[r2SCAN meta-GGA] ZnSnSb2 (I-42d), +1.5% biaxial strain in the (110) plane, other dimensions held: strain energy = 4.860 meV per atom, average in-plane normal stress (+ tensile, − compressive) = 1.557 GPa
[PET-OMat-S (machine-learned potential)] Co2AlRu3Cu2 (I4mm, no. 107): maximum zone-centre vibrational frequency of the computational cell = 306.6 1/cm
[PBEsol+D3(BJ)] Cs3K2AuSb2 (R-3m, no. 166): calculated band gap Eg = 0.96 eV
[HSE06 hybrid DFT] CdInPS (R3m, no. 160), +1.2% uniaxial strain along [0001]: calculated band gap Eg = 1.49 eV